First-principles data

crystal & system & method & remark & result \\
\hline
gaseous MnCl2 & name: manganese dichloride & ωB97X-D3(BJ) & - & Mn-Cl distance (center to ligand) 2.183 Å; Cl-Mn-Cl angle 180 degrees \\
gaseous MnCl(CO)3⁺ & sextet, cation of: tricarbonylchloromanganese & ωB97X-D3(BJ) & - & Mn-Cl distance 2.160 Å; Mn-C distance (center to ligand) 2.297 Å; smallest C-Mn-C angle 108 degrees; largest C-Mn-C angle 109 degrees; smallest C-Mn-Cl angle 110 degrees; largest C-Mn-Cl angle 111 degrees \\
gaseous MnCl(CO)4 & name: tetracarbonylchloromanganese & ωB97X-D3(BJ) & - & Mn-Cl distance 2.225 Å; shortest Mn-C distance (center to ligand) 1.815 Å; longest Mn-C distance (center to ligand) 1.893 Å; smallest C-Mn-C angle 91 degrees; largest C-Mn-C angle 173 degrees; smallest C-Mn-Cl angle 87 degrees \\
gaseous MnCl(CO)⁻ & quartet, anion of: carbonylchloromanganese & ωB97X-D3(BJ) & the ion may have a lower form & Mn-Cl distance 2.287 Å; Mn-C distance 1.790 Å; C-Mn-Cl angle 180 degrees \\
gaseous MnCl & name: manganese monochloride & ωB97X-D3(BJ) & - & Mn-Cl distance 2.239 Å \\